With mBEEF, we obtain for GdMnRuGe2 (I-4m2) (+3% biaxial strain in the (001) plane) a density of electronic states g(E) within roughly 0.2 eV on either side of the Fermi level of 0.292 states/eV per atom, a degree of spin polarisation around EF of -31.41 % and a maximum spin magnetic moment on a single atom of 6.971 μB.
Calculations on HgZn2S2Te (I-4m2, No. 119) (at 6 GPa) with DFT-PBEsol yield a mean atomic volume of 22 Å3/atom.
Calculations on Nb3KRb2O9 (P3m1, No. 156) (at 12 GPa) with DFT (r2SCAN) yield a computed energy band gap of 2.4 eV.
Calculations on SnNbMoS6 (P3m1) with rev-vdW-DF2 yield a computed energy band gap of 0.0 eV.